Ta2O5 (Pbam) was studied in GGA-PBE, where its total-energy difference E − E_Pmmn equals 56.73 meV/atom.
HfZrO4 (I41/a) was studied in GGA-PBEsol, where its total-energy difference E − E_Pmmn equals -0.16 meV/atom.
Within MS2, copper monotelluride (Fm-3m) (remark: doubtful: it includes the strain energy of another functional's geometry) is found to have a total-energy difference E − E_Pmmn of 77.62 meV/atom.